First-principles data

crystal & method & remark & result \\
\hline
LaAlO$_3$/BiSc$_{0.5}$Al$_{0.5}$O$_3$ heterojunction (substrate: LaAlO$_3$(001)) & a dielectric-dependent hybrid with spin–orbit coupling & - & VBO (LaAlO3 − BiSc0.5Al0.5O3) -1.210 eV; computed band gap of LaAlO$_3$ 5.680 eV; computed band gap of BiSc0.5Al0.5O3 3.278 eV \\
Ge/ZnSe$_{0.8125}$S$_{0.1875}$ heterojunction (substrate: Ge(110)) & HSE06 with spin–orbit coupling & - & VBO (Ge − ZnSe0.8125S0.1875) 1.618 eV; computed band gap of Ge 0.716 eV; computed band gap of ZnSe0.8125S0.1875 2.360 eV \\
Ga$_{0.625}$Al$_{0.375}$N/AlN heterojunction (substrate: AlN(0001)) & HSE06 with spin–orbit coupling & this method failed a lab check: barrier for holes & VBO (Ga0.625Al0.375N − AlN) 0.536 eV \\
Ca$_{0.5}$Ba$_{0.5}$GeO$_3$/SrTi$_{0.5}$Hf$_{0.5}$O$_3$ heterojunction (substrate: SrTiO$_3$(001)) & a dielectric-dependent hybrid with spin–orbit coupling & - & VBO (Ca0.5Ba0.5GeO3 − SrTi0.5Hf0.5O3) 0.211 eV; computed band gap of Ca0.5Ba0.5GeO3 2.129 eV; computed band gap of SrTi0.5Hf0.5O3 4.808 eV \\
YAl0.5In0.5O3/LaAl0.75In0.25O3 on LaAl0.75In0.25O3(001) & a dielectric-dependent hybrid with spin–orbit coupling & - & VBO (YAl$_{0.5}$In$_{0.5}$O$_3$ − LaAl$_{0.75}$In$_{0.25}$O$_3$) -0.203 eV; computed band gap of YAl$_{0.5}$In$_{0.5}$O$_3$ 6.483 eV; computed band gap of LaAl$_{0.75}$In$_{0.25}$O$_3$ 6.290 eV \\
β-In0.25Ga1.75O3/β-Al0.75Ga1.25O3 on β-Ga2O3(−201) & a dielectric-dependent hybrid with spin–orbit coupling & this method failed a lab check: barrier for holes & VBO (β-In$_{0.25}$Ga$_{1.75}$O$_3$ − β-Al$_{0.75}$Ga$_{1.25}$O$_3$) 0.243 eV \\
β-Ga1.25Al0.75O3/β-Ga2O3 heterojunction (substrate: β-Ga1.25Al0.75O3($\bar{2}$01)) & a dielectric-dependent hybrid with spin–orbit coupling & this method failed a lab check: barrier for holes & VBO (β-Ga1.25Al0.75O3 − β-Ga2O3) -0.139 eV \\
β-In0.5Al0.5GaO3/β-Ga1.75Al0.25O3 heterojunction (substrate: β-Ga1.75Al0.25O3(010)) & a dielectric-dependent hybrid with spin–orbit coupling & this method failed a lab check: barrier for holes & VBO (β-In0.5Al0.5GaO3 − β-Ga1.75Al0.25O3) 0.227 eV \\
YScO3/CaHfO3 on CaHfO3(001) & a dielectric-dependent hybrid with spin–orbit coupling & - & VBO (YScO$_3$ − CaHfO$_3$) 0.569 eV; computed band gap of YScO$_3$ 6.534 eV; computed band gap of CaHfO$_3$ 6.698 eV \\
Bi$_{0.5}$La$_{0.5}$ScO$_3$/LaScO$_3$ heterojunction (substrate: LaScO$_3$(001)) & a dielectric-dependent hybrid with spin–orbit coupling & - & VBO (Bi0.5La0.5ScO3 − LaScO3) 0.750 eV; computed band gap of Bi0.5La0.5ScO3 3.846 eV; computed band gap of LaScO$_3$ 6.168 eV \\
Ga$_{0.875}$Al$_{0.125}$N/Ga$_{0.375}$Al$_{0.625}$N heterojunction (substrate: GaN(0001)) & HSE06 with spin–orbit coupling & this method failed a lab check: barrier for holes & VBO (Ga0.875Al0.125N − Ga0.375Al0.625N) 0.250 eV \\